DFT results

reaction RuCp2* → Ru(cyclo[CCHCHCHCH])(Cp)* + H* on Ru(10-15) precovered with 11.8 H per nm², surface cell area 1.69 nm²
functional: RPBE//rev-vdW-DF2
remark: it binds differently on the clean surface
coverage-induced shift of the transition-state energy from its clean-surface value, both relative to the gas phase: 1.88 eV

reaction Ir(MeCp)(chd)* → Ir(cyclo[CH2CHCHCHCHCH])(MeCp)* + H* on Ir(211) precovered with 5.5 H per nm², 1.82 nm² cell, chd: 1,3-cyclohexadiene
functional: rev-vdW-DF2
remark: this method missed its lab check on clean surfaces' barriers; the clean surface's value is doubtful; it binds differently on the clean surface
coverage-induced shift of the transition-state energy from its clean-surface value, both relative to the gas phase: 0.88 eV

the reaction NH3* → NH2* + H* on Mo(321) precovered with 1.8 acac per nm², 1.67 nm² cell, acac: acetylacetonate
functional: optB88-vdW//rev-vdW-DF2
remark: the same calculation in rev-vdW-DF2 missed its lab check on clean surfaces' barriers; the layer has a lower arrangement that the search missed; the clean surface's cell may differ in width
coverage-induced shift of the transition-state energy from its clean-surface value, both relative to the gas phase: 0.03 eV

the reaction HCOOH* + F* → HCOO* + HF* on Rh(111) precovered with 9.9 F per nm², 1.01 nm² cell
functional: optB88-vdW//rev-vdW-DF2
remark: the same calculation in rev-vdW-DF2 missed its lab check on clean surfaces' barriers; only an estimate, as no saddle converged; the clean surface's value is doubtful; it binds differently on the clean surface
coverage-induced shift of the transition-state energy from its clean-surface value, both relative to the gas phase: 0.80 eV